Formula & Symmetry & Case & Functional & Remark & Result \\
\hline
aqueous cleavage of the Si-O bond of Si(OH)3-OGe(OH)3 (a cluster model of SiGe's oxide) by HF with H3PO4 & - & extra explicit H2O: 3, etchant: 1 mol/L, preassociated, mechanism: associative & ωB97M-V/C-PCM//B3LYP-D4 & this method missed its lab check & Gibbs energy of the reactant complex relative to the separated reactants (25 °C) 25.1 kJ/mol; Gibbs energy of the first transition state relative to the separated reactants (Si-F forms and H transfer, 25 °C) 75.0 kJ/mol; Gibbs energy of the first intermediate relative to the separated reactants (adduct, 25 °C) 39.0 kJ/mol; Gibbs energy of the second transition state relative to the separated reactants (H transfer, 25 °C) 50.2 kJ/mol; Gibbs energy of the second intermediate relative to the separated reactants (adduct, 25 °C) 22.8 kJ/mol; Gibbs energy of the third transition state relative to the separated reactants (Si-O breaks, 25 °C) 28.0 kJ/mol \\
TiN & Fm$\bar{3}$m, No. 225 & (111)[11$\bar{2}$] shear loading, all other σ$_{ij}$ = 0 & DFT (r2SCAN) & past the first instability in r2SCAN & strain normal to the plane (at 17.5% shear strain) 2.9 %; strain normal to the plane (at 21% shear strain) 4.0 %; strain normal to the plane (at 24.5% shear strain) 5.3 %; strain normal to the plane (at 28% shear strain) 6.6 %; strain normal to the plane (at 31.5% shear strain) 8.2 %; strain normal to the plane (at 35% shear strain) 9.8 % \\
amorphous ternary oxide containing indium and zinc in a mole ratio of 1 to 3 & - & O atom (bonded to 3 In and 1 Zn; 3.76 Å from the defect) at an O vacancy holding one H (charge -1; as H on metal; the missing O was bonded to 1 In and 3 Zn; nearest metals Zn at 1.3 Å, In at 2.0 Å, Zn at 2.1 Å, Zn at 2.3 Å and Zn at 3.1 Å) & LAK on r²SCAN geometries & such values missed their lab check; a learned potential made the glass; it may ionize in a larger cell; metals trap two of the electrons, and in HSE06 such forms are almost never as stable as charge +1 & quadrupole coupling C_Q of ¹⁷O 1.65 MHz \\
bixbyite In2O3 & Ia-3 & P on O's site, charge +2, spin 1/2, about C1 symmetry, nucleus: In with 6 O at 2.10 to 2.26 Å, 3.26 Å from the atom with the most spin & hybrid DFT (HSE06) & this charge is never the stable one; the isotropic part lacks core polarization & isotropic ¹¹⁵In hyperfine coupling a 35.1 MHz; axial ¹¹⁵In hyperfine coupling b (A∥ = a + 2b) 3.14 MHz \\
Zn$_{2}$SnO$_{4}$ (P$_{4122}$) with Sb at 3.1×10²¹ cm⁻³ on 12.5% of Zn sites & - & periodic supercell, dopant charge state q = 0, site next to 4 O, undoped r2SCAN cell parameters, site point group 2, SOC not included & LAK on r²SCAN geometries & not checked against measurements; its carriers are neither clearly free nor bound & shift on doping of the lowest level into which the valence band edge splits -0.236 eV; spectral weight of the lowest level into which the valence band edge splits 23 %; shift on doping of the second-lowest level into which the valence band edge splits -0.176 eV; spectral weight of the second-lowest level into which the valence band edge splits 7 %; shift on doping of the third-lowest level into which the valence band edge splits -0.012 eV; spectral weight of the third-lowest level into which the valence band edge splits 11 % \\
alpha-cristobalite SiO$_{2}$ (101) surface, single silanol coverage 4.9 /nm² & - & reaction O-SiH(NMe2)2* + NH3 → O-SiH(NH2)(NMe2)* + HNMe2 (co-reactant's ligand exchange; following O-H* + SiH(NMe2)3 → O-SiH(NMe2)2* + HNMe2; the grafted Si is bonded to one O of the surface), slab model with a 1.63 nm² lateral cell & RPBE//r²SCAN+rVV10 & r2SCAN+rVV10 missed its lab check on barriers; a higher saddle may lie on the way; the saddle covers only a later part of the step; the saddle may be that of another motion & activation barrier (largest rise from a minimum to a saddle) 0.91 eV; transition-state energy (relative to the separated reactants) 0.57 eV \\
CdTe & - & $\mathrm{As_{Te}}$-$\mathrm{P_{Te}}$ pair, charge +2, C1 symmetry, local vibrational mode: the 3rd highest of 5 found about its light atoms & DFT (r2SCAN) & the defect has a further local mode, which wasn't calculated & harmonic wavenumber 278 cm-1; harmonic wavenumber (64-site cell, one k-point) 280 cm-1 \\
amorphous ternary oxide containing gallium and zinc in a mole ratio of 1 to 5 & - & O atom (bonded to 4 Zn; 3.30 Å from the defect) at interstitial H (charge -1; as H on metal; nearest metals Zn at 1.6 Å, Zn at 1.6 Å, Zn at 2.8 Å, Zn at 2.9 Å and Zn at 3.2 Å) & LAK on r²SCAN geometries & such values missed their lab check; a learned potential made the glass; usually not the lowest form at this charge; includes a lasting rearrangement of the glass & quadrupole coupling C_Q of ¹⁷O 2.32 MHz \\
aqueous conversion of [Au(SO4)2(H2O)2]⁻ (square planar, singlet, ligand bound by 2 sulfuryl O) to [Au(HSO4)(SO4)(OH)(H2O)]⁻ (square planar, singlet, ligand bound by 2 sulfuryl O, protonated at sulfuryl O) & - & balanced by liquid water; ligand, in any protonation state: sulfate & PBE0-D3(BJ)/SMD//B3LYP-D4 with no outer waters & not checked against measurements & standard Gibbs energy change at 25 °C 2.0 kJ/mol \\
hydroxylated monoclinic HfO$_{2}$($\bar{1}$11) slab carrying 2.3 terminal OH groups, 2.3 bridging OH groups and 2.3 H$_{2}$O molecules per square nanometer of surface & - & N atom (in C12H33HfN4; bonded to H, 2 C and Hf) of reacted Hf(NEtMe)4 (turned into C12H33HfN4 (with H from the slab, on Hf and O)), at a coverage of 0.76/nm² & r²SCAN ΔSCF on r²SCAN+rVV10 geometries & not checked against measurements; other products may be lower & core-level N 1s binding-energy shift (relative to N bonded to 2 C and Hf in gaseous Hf(NEtMe)4) 1.86 eV; initial-state part of the N 1s shift (relative to N bonded to 2 C and Hf in gaseous Hf(NEtMe)4) 2.19 eV; final-state (screening) part of the N 1s shift (relative to N bonded to 2 C and Hf in gaseous Hf(NEtMe)4) -0.33 eV \\
SiC & P6$_{3}$mc, No. 186 & Si interstitial at the Si-core 90° basal Shockley partial dislocation, 4H polytype, Burgers vector 1/3⟨1-100⟩, line along ⟨11-20⟩, glide plane (0001), core structure: glide set, with the single-period reconstruction, one defect per 12.3 Å of line & HSE06 on r²SCAN geometries & not checked against measurements & most stable charge state (at the core, Fermi level at mid-gap) 0.00 e; most stable charge state (in the bulk, Fermi level at mid-gap) 2 e; transition level above the bulk valence band (+2/0, at the core) 1.44 eV; transition level above the bulk valence band (0/-1, at the core) 1.78 eV; transition level above the bulk valence band (-1/-2, at the core) 2.48 eV; transition level above the bulk valence band (+3/+2, in the bulk) 0.87 eV \\
encounter complex for gas-phase conversion of IrHF$_{5}$ and SiH$_{4}$ into IrH$_{2}$F$_{4}$ and SiH$_{3}$F by ligand exchange & - & quartet electronic state & PBE0-D3(BJ)//ωB97X-D3(BJ) & not checked against measurements; strong spin-orbit coupling is left out & enthalpy at 298 K relative to the separated reactants -2.5 kJ/mol \\
Ta$_{2}$AlC & P6$_{3}$/mmc, No. 194 & $\mathrm{Be_{Al}}$ & DFT (r2SCAN) & - & magnetic moment of Be 0 μB; relaxation volume -3.4 Å³; shortest Be-Ta distance 2.81 Å; shortest Be-Al distance 3.02 Å \\
gas-phase ligand exchange between Co(CH$_{2}$CHCH$_{2}$)(CO)$_{3}$ and TiCl$_{4}$ to form CoCl(CO)$_{3}$ and Ti(CH$_{2}$CHCH$_{2}$)Cl$_{3}$ & - & - & PBE0-D3(BJ)//ωB97X-D3(BJ) & not checked against measurements & reaction enthalpy at 298 K 59.2 kJ/mol \\
MgO & Fm-3m & F on O's site next to Ga on Mg's site, in its lowest form at each charge & hybrid DFT (HSE06) & the pair may not be bound; not checked against measurements & lowest principal value of the elastic dipole (positive if it expands the crystal) (charge +2, Fermi level at the valence band top) 3.2 eV; middle principal value of the elastic dipole (positive if it expands the crystal) (charge +2, Fermi level at the valence band top) 3.2 eV; highest principal value of the elastic dipole (positive if it expands the crystal) (charge +2, Fermi level at the valence band top) 5.6 eV \\
Ga3AlP4 & P-43m & interstitial Mo, an ordered alloy & r²SCAN with HSE06 band edges & a lower state may be missing; such peaks were too low in GaN & emission peak if radiative (electron capture at charge +1) 1.11 eV \\
AlN with dual cation substitution by Zn (25%) and Ge (25%) in the layered-hexagonal (h-BN-type) phase, layers held planar & - & no applied stress, one SQS realization with cell contents Al$_{24}$Zn$_{12}$Ge$_{12}$N$_{48}$ & HSE06 on r²SCAN+rVV10 geometries & this method missed its lab check & computed band gap (counting any defect levels) 1.87 eV \\
W(110) (clean surface) & - & surface W atom (bonded to H and 10 W, and to 2 C of the adsorbate; 0.1 Å above the adsorbate-free surface's top heavy atom) beside intact adsorbed tricarbonyl(1,3-cyclohexadiene)ruthenium, at a coverage of 0.88/nm² & r²SCAN+rVV10 & partly dissociated, with a bond stretched by over 18% & bond length W-H 2.12 Å; shortest bond length W-W 2.70 Å; longest bond length W-W 3.18 Å; shortest bond length W-C (to the adsorbate) 2.38 Å; longest bond length W-C (to the adsorbate) 2.65 Å \\
interstitial H near the interface of Al2O3 on cation-terminated In0.5Ga0.5As(001) & - & 0.1 Å into the amorphous Al2O3 from interface 1, the upper cation-terminated (001) face of In0.5Ga0.5As against Al2O3, bonded to 1 O at charge +1, bonded to 1 O at charge -1 & hybrid DFT (HSE06) & one site in one model; one charge is only metastable; the H stays a proton, with its electrons on the stack's own atoms; this method missed its lab check & transition level above valence band of In0.5Ga0.5As (0/-1) 0.82 eV; transition level below conduction band of In0.5Ga0.5As (0/-1) -0.30 eV; transition level above valence band of amorphous Al2O3 (0/-1) 3.17 eV; transition level below conduction band of amorphous Al2O3 (0/-1) 2.26 eV \\
wurtzite GaN & P63mc & Al on Ga's site next to P on N's site, net spin 1 μB at charge +1 and 0 μB at charge 0 & HSE06 + one-dimensional multiphonon theory & the pair isn't bound at some charges; from an extrapolated curve; near or past the s-wave limit, so it only shows fast capture; such values missed their lab check badly, and real capture can be far faster & direct multiphonon capture cross-section at 300 K (hole capture at charge 0) 4.3e-14 cm²; direct multiphonon capture cross-section at 150 K (hole capture at charge 0) 6.5e-14 cm²; direct multiphonon capture cross-section at 450 K (hole capture at charge 0) 3.3e-14 cm²; direct multiphonon capture coefficient at 300 K (hole capture at charge 0) 4.3e-07 cm³/s; activation energy of the capture cross-section near 300 K (hole capture at charge 0) -0.02 eV \\
the reaction Mo((CH3)3CN)(N(CH3)2)2* → Mo(N(CH3)2)2* + (CH3)3CN* on Mo/Si-terminated tetragonal MoSi2(110) & - & - & harmonic transition-state theory on RPBE//rev-vdW-DF2 & - & log10 of the forward rate constant in s⁻¹ (200 °C) 1.2; log10 of the forward rate constant in s⁻¹ (300 °C) 3.3; log10 of the forward rate constant in s⁻¹ (400 °C) 4.8; log10 of the backward rate constant in s⁻¹ (300 °C, per site at unit coverages) -2.4 \\
gas-phase ion-pair formation e⁻ + GaMe2(NMe2) → GaMe2⁻ + NMe2⁺ (rearranged) + e⁻ & - & - & B2GP-PLYP-D3(BJ)//ωB97X-D3(BJ) & not checked against measurements & thermochemical threshold energy at 0 K 8.28 eV \\
bare CoSi2(111), ending in a Si-Co-Si trilayer & - & ordered monolayer of the amine C8H19N (R-NH2 → RNH2*, R = octyl), 3.28 molecules/nm², 2 per cell & rev-vdW-DF2 & this kind of calculation missed its lab check; such changes were mostly too negative & change in work function on coating -2.77 eV \\
amorphous In-Ga-Zn oxide (In:Ga:Zn = 1:3:2) & - & Ga atom (bonded to 6 O; to 5 O without the defect; 3.99 Å from the defect) at an O vacancy (charge 0; the missing O was bonded to 1 In and 2 Zn; nearest metals Zn at 1.8 Å, In at 1.8 Å, Zn at 1.8 Å, In at 3.4 Å and In at 3.4 Å) & DFT (r2SCAN) & not checked against measurements; a learned potential made the glass; with the core hole its sign may differ & initial-state Ga 1s binding-energy shift (relative to its element's mean in the defect-free film) -0.04 eV; initial-state Ga 1s binding-energy shift (relative to the same atom without the defect) -0.03 eV \\